First-principles data

monoclinic LiNiOF2 [P21/c] was studied in r2SCAN+U, where its hole mass (along b) equals 3.2 m_e and its hole mass (at 3° from a) equals 7.3 m_e.
Within r2SCAN, rhombohedral K2Cd(TeO3)2 [R-3m] is found to have a hole mass (in the ab plane) of 7.1 m_e and a hole mass (along c) of 24 m_e.
Within r2SCAN+rVV10, orthorhombic Na4Ba3P4 [Immm] is found to have a hole mass (along b) of 0.35 m_e, a hole mass (along a) of 0.76 m_e and a hole mass (along c) of 3.1 m_e.
Within r2SCAN, monoclinic cesium metaphosphate [P21/c] is found to have a hole mass (along b) of 12 m_e and a hole mass (at 22° from [101]) of 22 m_e.
Within r2SCAN, monoclinic Ca2(Cl2)(SO4)2 [C2/m] is found to have a hole mass (along b) of 1.7 m_e and a hole mass (along a) of 5.0 m_e.
Within r2SCAN, Rb2CeW3O12 [R-3m] is found to have a hole mass (in the ab plane) of 4.3 m_e and a hole mass (along c) of 1.6 m_e.
Within r2SCAN+U+rVV10, monoclinic NaLiVBr6 [C2] is found to have a hole mass (along c) of 1.5 m_e, a hole mass (along b) of 1.9 m_e and a hole mass (normal to the bc plane) of 3.2 m_e.
Within r2SCAN, orthorhombic CaAg2HfF8 [Pmmm] is found to have a hole mass (along b) of 5.6 m_e and a hole mass (along a) of 36 m_e.
La3YSc4O12 [Pm] was studied in r2SCAN, where its hole mass (at 5° from c) equals 2.6 m_e, its hole mass (along b) equals 3.0 m_e and its hole mass (at 5° from the normal to the bc plane) equals 5.3 m_e.
Within r2SCAN+rVV10, trigonal Cs2PtAs2S6 [P-3] is found to have a hole mass (in the ab plane) of 1.1 m_e and a hole mass (along c) of 14 m_e.
Within r2SCAN, epsilon-zinc hydroxide is found to have a hole mass (along c) of 3.9 m_e, a hole mass (along b) of 6.7 m_e and a hole mass (along a) of 6.8 m_e.
Within r2SCAN+rVV10, AgTiPS5 [P-1] is found to have a hole mass (at 8° from [1−10]) of 2.7 m_e, a hole mass (at 10° from [110]) of 5.0 m_e and a hole mass (normal to the ab plane) of 23 m_e.
monoclinic Ba8In8O19 [Cm] was studied in r2SCAN, where its hole mass (along b) equals 6.2 m_e, its hole mass (at 22° from [10−1]) equals 6.6 m_e and its hole mass (at 21° from [101]) equals 29 m_e.
Within r2SCAN, orthorhombic magnesium molybdate [Cmcm] is found to have a hole mass (along a) of 0.75 m_e, a hole mass (along c) of 2.2 m_e and a hole mass (along b) of 3.7 m_e.
SrCa4Te5 [I4/mmm] was studied in r2SCAN+rVV10, where its hole mass (in the ab plane) equals 0.60 m_e and its hole mass (along c) equals 0.65 m_e.
Within r2SCAN, orthorhombic calcium zirconate [Pbam] is found to have a hole mass (along b) of 2.1 m_e, a hole mass (along a) of 2.3 m_e and a hole mass (along c) of 4.5 m_e.